monoclinic Ba2LaWO6 [C2/m, #12] / r²SCAN+U / average Bader charge of Ba 1.58 e / average Bader charge of La 2.08 e / average Bader charge of W 2.87 e / average Bader charge of O -1.35 e
tetragonal Sc5Pd4Au [P4/mmm, #123] / r²SCAN / (ρλ)_max (worst transport axis) 9.75 ×10⁻¹⁶ Ω m²